DFT results

formula, space group, method, Co spin moment [μB]
cobalt monoboride, Pnma, BEEF-vdW, 0.00